The (10-13) surface of LaCuSi (P63/mmc) was studied in PBEsol, where its E<sub>surf</sub> equals 1.2 J/m².

Within r2SCAN, Ga<sub>5</sub>As<sub>3</sub>Te<sub>3</sub>(1 3 -3) (Cm) is found to have an E<sub>surf</sub> of 0.6 J/m².

The (1 2 -1) surface of CaS<sub>2</sub>O<sub>7</sub> (calcium pyrosulfate) (P2<sub>1</sub>/c) was studied in r2SCAN, where its E<sub>surf</sub> equals 0.3 J/m².

Ta<sub>2</sub>ThO<sub>7</sub>(1 1 0) (Cmcm) was studied in r2SCAN, where its E<sub>surf</sub> equals 0.8 J/m².

CuCo<sub>2</sub>Ge<sub>2</sub>(2 1 1) (Pmma) was studied in r2SCAN, where its E<sub>surf</sub> equals 1.6 J/m².

Within r2SCAN+rVV10, the (001) surface of AgGa2AsSe2 (I-4m2) is found to have an E<sub>surf</sub> of 0.5 J/m².

Within PBEsol, GaNb<sub>3</sub>(1 3 0) (P4<sub>2</sub>/n) (remark: perhaps lowered by a distortion) is found to have an E<sub>surf</sub> of 2.2 J/m².

The (021) surface of monazite-type LaAsO4 (P21/c) was studied in r2SCAN, where its E<sub>surf</sub> equals 0.7 J/m².

Within r2SCAN, the (331) surface of rock-salt VH (Fm-3m) is found to have an E<sub>surf</sub> of 2.1 J/m².

rocksalt scandium mononitride(5 1 1) (Fm-3m) was studied in r2SCAN+rVV10, where its E<sub>surf</sub> equals 2.4 J/m².

The (010) surface of GdBiCr2O8 (Imm2) was studied in r2SCAN+U, where its E<sub>surf</sub> equals 0.4 J/m².

Within r2SCAN+rVV10, paraelectric antimony sulfide iodide(0 0 1) is found to have an E<sub>surf</sub> of 0.3 J/m².